First-principles data

| Formula | Symmetry | System | Theory | Remark | Result |
|---|---|---|---|---|---|
| reaction Rh(acac)(cod)* → Rh(cyclo[CCH2CH2CHCHCH2CH2CH])(acac)* + H* on Rh(211) | - | acac: acetylacetonate, cod: 1,5-cyclooctadiene | r2SCAN+rVV10//rev-vdW-DF2 | this method puts whole depositions too far uphill; the slab's lower magnetic state isn't used | reaction energy (each species adsorbed separately) -1.08 eV |
| amorphous indium gallium oxide with an atomic In:Ga ratio of 1:1 | - | In atom (with a share of the trapped electrons; neighbours O at 2.08, 2.14, 2.19 and 2.21 Å; nearest metal In at 2.93 Å; 2.53 Å from the defect) at interstitial H (charge -1; as a hydroxyl; nearest metals Ga at 2.3 Å, In at 2.5 Å, In at 2.7 Å, In at 2.7 Å and In at 2.9 Å) | r2SCAN | a learned potential made the glass; metals trap two of the electrons, and in HSE06 such forms are almost never as stable as charge +1 | gain of s electrons in the atom's sphere (relative to the same atom without the defect) 0.05 |
| OSG (SiCOH) with two methyl groups per three Si atoms (modeled as Si27C18O45H54) | - | reaction Si-CH3 + HCl → Si-Cl + CH4 of one molecule with one Si-CH3 bond, scission of a representative 1.84 Å bond, with 3 O and 1 C around the attacked silicon and 3 H and 1 Si around the leaving carbon, whose other bonds lie 111°, 111° and 111° from it | PBE0-D3(BJ) on r2SCAN+rVV10 geometries | barely checked against measurements; the glass is a bond-switching model; probably about 0.2 eV too low, to judge by coupled cluster on molecules | transition-state energy (relative to the free gas and the empty glass) 1.78 eV; activation barrier (from the molecule's lowest state beside the bond) 1.99 eV |
| 4H-carborundum | - | fluorine on the carbon site, 4H polytype, charge +2, spin 1/2, on the quasi-cubic site of C, about Cs symmetry, nucleus: Si with 3 C at 1.82 to 1.85 Å and 1 F at 1.87 Å, 3.52 Å from the atom with the most spin | HSE06 | this charge is never the stable one; the isotropic part lacks core polarization | principal ²⁹Si hyperfine value (smallest in size) -9.12 MHz; principal ²⁹Si hyperfine value (middle in size) -9.33 MHz; principal ²⁹Si hyperfine value (largest in size) -26.7 MHz |
| amorphous In-Ga-Zn-O (In:Ga:Zn = 1:4:1) | - | In atom (neighbours O at 2.11, 2.11, 2.13, 2.16, 2.30 and 2.33 Å; nearest metal Ga at 3.03 Å; 3.62 Å from the defect) at an O vacancy (charge +1; the missing O was bonded to 2 Ga and 1 Zn; nearest metals Zn at 1.8 Å, Ga at 1.8 Å, Ga at 2.3 Å, Zn at 3.5 Å and In at 3.6 Å) | LAK on r2SCAN geometries | a learned potential made the glass; this form is never the stable one in HSE06 | net s spin on the atom (in its PAW sphere) 0.001 electrons; net p spin on the atom (in its PAW sphere) 0.000 electrons; net d spin on the atom (in its PAW sphere) 0.000 electrons |
| reaction MoOF4(g) + 7/4 chd(g) → Mo(s) + 5/3 C6H6(g) + 1/2 CO2(g) + 4 HF(g) | - | chd: 1,3-cyclohexadiene | rev-vdW-DF2 | this method missed its lab check, putting depositions too far uphill | electronic reaction energy 1.38 eV; reaction free energy with each gas at 1 bar (200 °C) -0.86 eV; reaction free energy with each gas at 1 bar (300 °C) -1.30 eV; reaction free energy with each gas at 1 bar (400 °C) -1.75 eV |
| α-cristobalite SiO2(101) with 4.9 single silanols per nm² | - | reaction O-SiHCl2* + NH2 → O-SiCl2* + NH3 (hydrogen abstraction by a radical; following O-H* + SiHCl3 → O-SiHCl2* + HCl; the grafted Si is bonded to one O of the surface), 1.63 nm² cell | RPBE//r2SCAN+rVV10 | not checked against measurements | reaction energy (from the separated reactants to the separated products) -0.90 eV; reaction energy (from the separated reactants to the adsorbed products, before desorption) -0.86 eV; desorption energy of the gaseous product -0.04 eV |
| an isolated pair of neutral Ti and Xe atoms | - | lowest electronic state found, relative to the separate atoms | scalar-relativistic PBE0 | not checked against measurements | interaction energy (0.25 Å apart) 11873.1 eV; interaction energy (0.3 Å apart) 7640.1 eV; interaction energy (0.35 Å apart) 5164.9 eV; interaction energy (0.4 Å apart) 3639.2 eV; interaction energy (0.45 Å apart) 2653.0 eV; interaction energy (0.5 Å apart) 1960.2 eV |
| (100)-oriented β-ZrF4 surface | - | reaction Zr(C2H5)2* + 2 F* → Zr vacancy + ZrF2(C2H5)2(g) at a top Zr atom (originally bonded to 6 F), A = 1.54 nm² per surface cell | rev-vdW-DF2//r2SCAN+rVV10 | not checked against measurements | desorption energy of the etch product 2.56 eV |
| clean Ru(0001) | - | band of the C-C stretch of CH3 bonded to C (mixed with the rock of CH3 bonded to C; skeletal bend at S bonded to C and three Ru; one mode per cell) at the reacting site after the step EtSH → SEt* + H* (EtSH dissociates at a bond to H), A_cell = 1.0 nm² | r2SCAN+rVV10 | not checked against measurements; the product may have lower forms | infrared intensity (per cell, field normal to the surface) 1.4 km/mol |
| (33-62) twin interface in TaN (WC type) | - | - | RPBE | not checked against measurements; the cut leaves faces that lie above the crystal's plain ones | work of separation 3.77 J/m² |
| H-terminated Si(100)-(2×1), one H per dimer atom | - | etch step (*Si)2(*SiH)SiH + NH3(g) → (*Si)2SiH(NH2) + *SiH2 (NH3 breaking the Si-Si dimer bond), A = 1.18 nm² per surface cell | r2SCAN+rVV10 | not checked against measurements | adsorption energy before reaction (negative if bound) -0.22 eV; reaction energy (from the separated reactants to the product) -0.35 eV |
| amorphous In-Ga-Zn-O (In:Ga:Zn = 2:3:1) | - | Ga atom (neighbours O at 1.87, 1.88, 1.96 and 2.12 Å; nearest metal Ga at 2.86 Å; 1.92 Å from the defect) with the most spin in its sphere at an O vacancy (charge +1; the missing O was bonded to 1 In and 2 Ga; nearest metals Ga at 1.9 Å, In at 2.6 Å, Ga at 2.8 Å, In at 3.2 Å and Ga at 3.5 Å) | r2SCAN | a learned potential made the glass; it may ionize in a larger cell; this form is never the stable one in HSE06 | net s spin on the atom (in its PAW sphere) 0.098 electrons; net p spin on the atom (in its PAW sphere) 0.072 electrons; net d spin on the atom (in its PAW sphere) 0.002 electrons |
| precursor complex in the gas-phase ligand metathesis of Ni(CH2CHCH2)2 with AlCl3 giving Ni(CH2CHCH2)Cl and Al(CH2CHCH2)Cl2 | - | calculated as a singlet | ωB97X-D3(BJ) | - | Ni-C distance (bond that the reaction breaks) 2.04 Å; Ni-C Mayer bond order (bond that the reaction breaks) 1.49; Al-Cl distance (bond that the reaction breaks) 2.16 Å; Al-Cl Mayer bond order (bond that the reaction breaks) 0.94; Ni-Cl distance (bond that the reaction forms) 2.62 Å; Ni-Cl Mayer bond order (bond that the reaction forms) 0.24 |
| Al(CH3CH(CH2)CH3)2(Me-AMD) adsorbed on the Al/Co-terminated CoAl(110) surface | - | Me-amd: N,N'-dimethylacetamidinate | rev-vdW-DF2 | the program warned about an electronic state | zero-point energy change on adsorption -0.04 eV; net Bader charge on the adsorbate -0.27 e; work function change on adsorption (one adsorbate per 1.6 nm²) -0.88 eV; highest harmonic wavenumber of the adsorbate 3077 cm-1 |
| aqueous hydrolysis of the silicon–nitrogen bond by H2O in silicon nitride modeled as the Si(NHSiH3)2(NH2)-NH2 cluster | - | associative reaction in pure water with 3 more waters included explicitly | r2SCAN-D4/SMD//B3LYP-D4 | this method missed its lab check; ωB97M-V's Si-N barriers are far below those from measured etch rates | Gibbs energy barrier at 25 °C (largest rise from the reactants or any minimum reached first) 69.7 kJ/mol; log10 of the Eyring rate per bond in s⁻¹ (25 °C, in pure water) 0.6 |
| amorphous In-Ga-Zn-O (In:Ga:Zn = 4:2:3) | - | O atom (bonded to 2 In and 1 Zn at 1.90 to 2.08 Å), quenched sample no. 6, free of defects | r2SCAN with semicore states | such values missed their lab check; a learned potential made the glass | quadrupole coupling C_Q of ¹⁷O 5.94 MHz |
| β-Ga2O3 | C2/m | C on O's site, charge +4, at a 4-fold site of Ga and a 3-fold site of O, C1 symmetry | PBEsol at r2SCAN's lattice | further local modes may be missing | mean distance from C to 3 O neighbours (for the defect's C, 80-site cell, one k-point) 1.294 Å |
| EtOH adsorbed on β-Si3N4(0001) with 6.0 OH and 6.0 NH per nm² | - | undissociated, 0.67 molecules/nm² | CCSD(T)-corrected RPA+rSE//r2SCAN+rVV10 | not checked against measurements; the surface is metastable, as it has a lower form | adsorption energy (negative if bound) -0.70 eV |
| aqueous cleavage of the Si-P bond of SiH2(OH)-PH2 (a cluster model of phosphorus-doped silicon) by HF2⁻ | - | explicit solvation by 3 further H2O, 1 mol dm⁻³ etchant, by an associative mechanism | ωB97M-V/SMD//B3LYP-D4 | this method missed its lab check; no saddle was found, so a constrained structure stands in for it | Gibbs energy of the first transition state relative to the separated reactants (Si-F forms, 25 °C) 49.6 kJ/mol |
| TiCl4 on InP(100) (2×2) with P dimers each bearing a single H | - | undissociated, 0.72 molecules/nm² | rev-vdW-DF2//r2SCAN+rVV10 | not checked against measurements | adsorption energy (negative if bound) -0.90 eV |
| tetragonal (P4mm) PbTiO3(001) sandwiched between short-circuited Pt(001) electrodes | - | 17 cation planes thick, ending in TiO2, fcc Pt strained to fit the film, abrupt single-domain model, with Hf in place of all the outermost cations at its top interface, polarized away from the top interface | RPBE on r2SCAN+rVV10 geometries | the same calculation in HSE06 missed its lab check | electron barrier (interface that the polarization points away from) 0.47 eV; electron barrier (interface that the polarization points toward) 0.38 eV; hole barrier (interface that the polarization points away from) 1.31 eV; hole barrier (interface that the polarization points toward) 1.40 eV |
| bond scission in SiH3* yielding SiH2* + H* on Si-terminated TiSi(210) (axes chosen so that b < c < a) | - | - | RPBE//rev-vdW-DF2 | not checked against measurements | reaction energy (each species adsorbed separately) 0.13 eV |
| gaseous Ru(OH)2 | - | name: dihydroxoruthenium | ωB97M-V//ωB97X-D3(BJ) | a ground state's spin is unsure | change in the cation's energy on relaxing from the neutral's geometry -0.56 eV |
| the gas-phase dissociation Rh(Me-amd)(CO) → Rh(CO) + Me-amd | - | Me-amd: N,N'-dimethylacetamidinato | ωB97M-V//ωB97X-D3(BJ) | not checked against measurements | bond dissociation energy at 0 K 3.02 eV |
| hydrogen interstitial (H_i) in low-density amorphous InGaZnO4, density 4.75 g/cc | - | charge: -1, geometry: hydroxyl, O–Ga: 1.93 Å, O–In: 2.13 Å, H to next O: 1.69 Å | r2SCAN | a learned potential made the glass; this method's wavenumbers just missed their lab check | harmonic O-H stretch wavenumber 3051 cm-1; O-H bond length 1.000 Å; Bader charge of H 0.62 e |
| hydroxylated (-111) surface of monoclinic HfO2, bearing 2.3 terminal and 2.3 bridging OH groups per square nanometre | - | reaction O-H* + Hf(OtBu)4 → O-Hf(OtBu)3* + tBuOH (first ligand exchange), lateral cell area of 1.31 nm² | r2SCAN+rVV10 | - | length of the new Hf-O bond in the product 2.08 Å |
| TaN(001)/amorphous SiO2/TaN(001) with an excess of 4.0 O atoms nm⁻² | - | mean line of the regular N atoms inside the electrode in a stack | PBEsol on r2SCAN geometries | one small model of the interface | standard deviation over atoms of the initial-state N 1s shift 0.08 eV |
| N_O defect in a-In-Ga-Zn-O with a cation ratio of In:Ga:Zn = 1:3:2 | - | on a threefold-coordinated O site with Ga (1.82, 1.83 Å) and Zn (1.99 Å) neighbors in the pristine host | HSE06 | a learned potential made the glass; not checked against measurements, and a related check on crystals missed; the RPA puts such levels lower in energy; one site in one model | transition level below conduction band (+1/-1) 1.23 eV |
| hydroxylated α-Al2O3(0001) slab carrying 15.3 bridging OH groups per square nanometer of surface | - | Al atom (in C2H6Al; bonded to 2 C, and to 2 O of the surface) of the adsorbed product of the step O-H* + AlMe3 → O-AlMe2* + CH4, adsorbate coverage of 0.73 per nm² | PBEsol ΔSCF on r2SCAN+rVV10 geometries | not checked against measurements; the product may have lower forms | core-level Al 2p3/2 binding-energy shift (relative to Al bonded to 3 C in gaseous AlMe3) -2.57 eV |
| atomic B adsorbed on Si-terminated PtSi(011) (axes b < a < c) | - | - | rev-vdW-DF2 | - | net Bader charge on the adsorbate -1.01 e; work function change on adsorption (one adsorbate per 1.58 nm²) -0.01 eV; highest harmonic wavenumber of the adsorbate 785 cm-1 |
| sphalerite-type AlN with B occupying 16.7% of the cation sublattice | - | zero external stress, random alloy modelled by one Al40B8N48 SQS | LDA | not checked against measurements | energy relative to the wurtzite phase 38.7 meV per formula unit |